DFT results

We ran HSE06-D3(BJ)//r2SCAN+rVV10 on the reaction Hf(Me2amd)* + 3 F* → Hf vacancy + HfF3(Me2amd)(g) (Me2amd = N,N'-dimethylacetamidinate) at a top Hf atom (originally bonded to 5 F and 1 O) on amorphous-phase HfO2, θ(F) = 6.7 nm⁻² (1.19 nm^2 surface supercell) (remark: not checked against measurements; one patch of a glass that a learned potential made; the surface is metastable, as it has a lower form) and found that its etch product desorption energy is 4.22 eV.
We ran HSE06-D3(BJ)//r2SCAN+rVV10 on the reaction Al(Me2amd)3* → Al vacancy + Al(Me2amd)3(g) (Me2amd = N,N'-dimethylacetamidinate) at a top Al atom (originally bonded to 5 F) on non-crystalline AlF3 (1.39 nm^2 surface supercell) (remark: not checked against measurements; a state may be metastable; one site of one small amorphous model) and found that its etch product desorption energy is 3.57 eV.
We ran RPBE//r2SCAN+rVV10 on the reaction Hf(CH3CN)* + 4 F* → Hf vacancy + HfF4(CH3CN)(g) at a top Hf atom (originally bonded to 6 F) on (100)-oriented HfF4 surface (1.52 nm^2 surface supercell) (remark: not checked against measurements) and found that its etch product desorption energy is 1.00 eV.
We ran HSE06-D3(BJ)//r2SCAN+rVV10 on the reaction Zn(NH3)2* + 2 F* → Zn vacancy + ZnF2(NH3)2(g) at a top Zn atom (originally bonded to 4 F and 1 O) on fluorinated (10-10)-oriented wurtzite ZnO, fluorine areal density 11.9×10¹⁴ cm⁻² (1.34 nm^2 surface supercell) (remark: not checked against measurements; the surface is metastable, as it has a lower form) and found that its etch product desorption energy is 3.13 eV.
We ran r2SCAN+rVV10 on the reaction Hf(PMe3)2* + 4 F* → HfF4(PMe3)2(g) at the added Hf atom (originally bonded to 6 F) on HfF4(100) with one added HfF4 unit (1.52 nm² cell) (remark: not checked against measurements; a state may be metastable) and found that its etch product desorption energy is 3.13 eV.
When the reaction AlCl2* + F* → Al vacancy + AlFCl2(g) at a top Al atom (originally bonded to 3 O and 3 F) on fluorinated α-Al2O3(0001) with 15.3 F/nm² (1.37 nm^2 surface supercell) is calculated with r2SCAN+rVV10 (remark: not checked against measurements; a state may be metastable), the etch product desorption energy is 2.80 eV.
When the reaction Zn(NMe3)* + 2 Cl* → Zn vacancy + ZnCl2(NMe3)(g) at a top Zn atom (originally bonded to 4 Cl) on δ-phase ZnCl2(100) (1.82 nm^2 surface supercell) is calculated with RPBE//r2SCAN+rVV10 (remark: not checked against measurements), the etch product desorption energy is 0.59 eV.
We ran ωB97M-V//r2SCAN+rVV10 on the reaction Ga(hfac)2* + F* → Ga vacancy + GaF(hfac)2(g) at a top Ga atom (originally bonded to 5 F) on non-crystalline GaF3 (1.39 nm^2 surface supercell) (remark: not checked against measurements; crowded by its periodic images; one site of one small amorphous model) and found that its etch product desorption energy is 2.71 eV.